Simulation summary

Crystal  Symmetry  System  Functional  Remark  Result
Sr2TiGeO6  No. 225  same cell size and shape as Sr2HfGeO6  revPBE  doubtful  reciprocal of the direction-averaged inverse hole effective mass 1.187 m0
Zr3SiO8  No. 25  same cell size and shape as Zr3TiO8  revPBE  doubtful  reciprocal of the direction-averaged inverse hole effective mass 1.263 m0
GaBNAs  No. 187  -  DFT-LDA  -  reciprocal of the direction-averaged inverse hole effective mass 0.195 m0
PbSnO2  P4mm  +2% uniaxial strain along [001], other dimensions held  PBE+D3(BJ)  -  reciprocal of the direction-averaged inverse hole effective mass 2.039 m0; ΔE vs. the undeformed cell 0.384 meV per atom; σ (uniaxial, tension positive) 0.610 GPa
GeSc3SbSe7  No. 156  -  rev-vdW-DF2  -  reciprocal of the direction-averaged inverse hole effective mass 0.435 m0
In2GaAl2P5  No. 8  (100)-plane biaxial strain: +2.25%  optB88-vdW  -  reciprocal of the direction-averaged inverse hole effective mass 0.263 m0
ZrTiO4  No. 115  at 2.5 GPa  rSCAN  doubtful  reciprocal of the direction-averaged inverse hole effective mass 1.203 m0
In5Al2N7  No. 5  (001)-plane biaxial strain: +1.6%  rev-vdW-DF2  -  reciprocal of the direction-averaged inverse hole effective mass 0.181 m0
BeCd2ZnSe4  Pm  +1.5% biaxial strain in the (100) plane, other dimensions held  GGA-PBE  -  reciprocal of the direction-averaged inverse hole effective mass 0.272 m0; ΔE vs. the undeformed cell 3.493 meV per atom; average in-plane stress (tensile positive) 1.579 GPa
Li2BiSbO6  No. 83  at 12 GPa  GGA-PBE  doubtful  reciprocal of the direction-averaged inverse hole effective mass 1.311 m0
Ba3Sn2TiO9  No. 123  (100)-plane biaxial strain: +1.6%, cell clamped out of plane  r²SCAN  -  reciprocal of the direction-averaged inverse hole effective mass 1.808 m0; ΔE vs. the undeformed cell 7.558 meV per atom; average in-plane stress (tensile positive) 5.757 GPa
Cd3Br4Cl2  No. 2  (100)-plane biaxial strain: -1.2%  r²SCAN  doubtful  reciprocal of the direction-averaged inverse hole effective mass 1.193 m0